First-principles data

Task: estimate the r²SCAN result for tetragonal SrIrN [#131].
Answer: absolute value of eQV_zz/h at the nitrogen nucleus 2.35 MHz and highest-frequency N NQR line 1.78 MHz

Q: What does r²SCAN+rVV10 give for orthorhombic CsKAsP2 [#69]?
A: The absolute value of eQV_zz/h at the potassium nucleus is 2.20 MHz, the highest-frequency K NQR line is 1.15 MHz, the Vzz at the As nucleus is -17.8 ×10²¹ V/m², the ηQ(As) is 0.69, the absolute value of eQV_zz/h at the arsenic nucleus is 134 MHz and the highest-frequency As NQR line is 71.8 MHz.

Q: What does r²SCAN give for NaCuS2 [Pnnm]?
A: The absolute value of eQV_zz/h at the copper nucleus is 25.2 MHz, the highest-frequency Cu NQR line is 12.8 MHz, the Vzz at the S nucleus is -14.2 ×10²¹ V/m², the ηQ(S) is 0.22, the absolute value of eQV_zz/h at the sulfur nucleus is 23.9 MHz and the highest-frequency S NQR line is 12.0 MHz.

Q: What does r²SCAN+U give for monoclinic Ca2ZrVO6 [#12]?
A: The absolute value of eQV_zz/h at the zirconium nucleus is 20.9 MHz, the highest-frequency Zr NQR line is 5.79 MHz, the Vzz at the V nucleus is 6.76 ×10²¹ V/m², the ηQ(V) is 0.04, the absolute value of eQV_zz/h at the vanadium nucleus is 8.50 MHz and the highest-frequency V NQR line is 1.82 MHz.

Task: estimate the r²SCAN+rVV10 result for orthorhombic Sr2CaRh [#63].
Answer: absolute value of eQV_zz/h at the calcium nucleus 2.19 MHz, highest-frequency Ca NQR line 0.462 MHz, Vzz at the Rh nucleus -1.53 ×10²¹ V/m² and ηQ(Rh) 0.26

Task: estimate the r²SCAN result for orthorhombic Mg2Au8Ge [#71].
Answer: absolute value of eQV_zz/h at the germanium nucleus 51.8 MHz and highest-frequency Ge NQR line 8.62 MHz

Task: estimate the r²SCAN+rVV10 result for monoclinic KCuCdS2 [#13].
Answer: absolute value of eQV_zz/h at the sulfur nucleus 3.63 MHz and highest-frequency S NQR line 1.85 MHz

Task: estimate the r²SCAN result for tetragonal BaMgAgGe2 [#119].
Answer: absolute value of eQV_zz/h at the magnesium nucleus 3.28 MHz, highest-frequency Mg NQR line 0.983 MHz, Vzz at the Ag nucleus -2.09 ×10²¹ V/m², ηQ(Ag) 0.00, Vzz at the Ge nucleus -7.86 ×10²¹ V/m² and ηQ(Ge) 0.79

Q: What does r²SCAN give for orthorhombic SrLa2BeO5 [#33]?
A: The absolute value of eQV_zz/h at the beryllium nucleus is 0.205 MHz and the highest-frequency Be NQR line is 0.113 MHz.

Q: What does r²SCAN give for tetragonal Ta5Cu4Ge4 [#87]?
A: The absolute value of eQV_zz/h at the germanium nucleus is 12.1 MHz and the highest-frequency Ge NQR line is 2.01 MHz.

Task: estimate the r²SCAN result for 6H-perovskite Ba3GdRu2O9.
Answer: absolute value of eQV_zz/h at the ruthenium nucleus 108 MHz and highest-frequency Ru NQR line 32.5 MHz

Task: estimate the r²SCAN result for tetragonal Sr3MgGa2 [#123].
Answer: absolute value of eQV_zz/h at the gallium nucleus 3.00 MHz and highest-frequency Ga NQR line 1.50 MHz

Task: estimate the r²SCAN+rVV10 result for CaLa2MgN [P4/mmm].
Answer: absolute value of eQV_zz/h at the lanthanum nucleus 149 MHz, highest-frequency La NQR line 31.6 MHz, Vzz at the Mg nucleus 0.37 ×10²¹ V/m², ηQ(Mg) 0.00, absolute value of eQV_zz/h at the magnesium nucleus 1.80 MHz and highest-frequency Mg NQR line 0.539 MHz

Q: What does r²SCAN+rVV10 give for monoclinic C7H3BrFNO3 [#4]?
A: The absolute value of eQV_zz/h at the bromine nucleus is 593 MHz, the highest-frequency Br NQR line is 298 MHz, the Vzz at the F nucleus is 27.8 ×10²¹ V/m² and the ηQ(F) is 0.24.

Task: estimate the r²SCAN result for orthorhombic MgCoGe [#62].
Answer: absolute value of eQV_zz/h at the cobalt nucleus 24.7 MHz, highest-frequency Co NQR line 5.20 MHz, Vzz at the Ge nucleus 8.04 ×10²¹ V/m², ηQ(Ge) 0.05, absolute value of eQV_zz/h at the germanium nucleus 38.1 MHz and highest-frequency Ge NQR line 6.35 MHz

Q: What does r²SCAN give for rhombohedral Ta3Nb3Rh2 [#155]?
A: The absolute value of eQV_zz/h at the niobium nucleus is 69.8 MHz, the highest-frequency Nb NQR line is 11.6 MHz and the Vzz at the Rh nucleus is -0.03 ×10²¹ V/m².

Task: estimate the r²SCAN+rVV10 result for AuBiSb2 [C2/m].
Answer: absolute value of eQV_zz/h at the antimony nucleus 90.4 MHz and highest-frequency Sb NQR line 27.0 MHz

Task: estimate the r²SCAN result for orthorhombic MgVB4 [#71].
Answer: absolute value of eQV_zz/h at the vanadium nucleus 1.03 MHz, highest-frequency V NQR line 0.219 MHz, Vzz at the B nucleus 1.11 ×10²¹ V/m², ηQ(B) 0.40, absolute value of eQV_zz/h at the boron nucleus 1.09 MHz and highest-frequency B NQR line 0.558 MHz

Q: What does r²SCAN+rVV10 give for SrErCuTe3 [Cmcm]?
A: The absolute value of eQV_zz/h at the copper nucleus is 3.83 MHz and the highest-frequency Cu NQR line is 2.01 MHz.

Q: What does r²SCAN give for trigonal CaMgZnF6 [#163]?
A: The absolute value of eQV_zz/h at the magnesium nucleus is 1.62 MHz, the highest-frequency Mg NQR line is 0.487 MHz, the Vzz at the Zn nucleus is 1.37 ×10²¹ V/m², the ηQ(Zn) is 0.00, the absolute value of eQV_zz/h at the zinc nucleus is 4.05 MHz and the highest-frequency Zn NQR line is 1.21 MHz.

Task: estimate the r²SCAN result for K3(B12H12)Br [R-3m].
Answer: absolute value of eQV_zz/h at the bromine nucleus 14.0 MHz and highest-frequency Br NQR line 7.02 MHz

Task: estimate the r²SCAN result for tetragonal CaAlCmO4 [#107].
Answer: absolute value of eQV_zz/h at the aluminum nucleus 6.68 MHz and highest-frequency Al NQR line 2.00 MHz

Task: estimate the r²SCAN+rVV10 result for Na2BaCeCl8 [P2/m].
Answer: absolute value of eQV_zz/h at the barium nucleus 41.5 MHz and highest-frequency Ba NQR line 23.9 MHz

Q: What does r²SCAN give for orthorhombic Mg2CuZn [#63]?
A: The absolute value of eQV_zz/h at the copper nucleus is 5.81 MHz, the highest-frequency Cu NQR line is 2.93 MHz, the Vzz at the Zn nucleus is 5.63 ×10²¹ V/m², the ηQ(Zn) is 0.92, the absolute value of eQV_zz/h at the zinc nucleus is 16.6 MHz and the highest-frequency Zn NQR line is 4.45 MHz.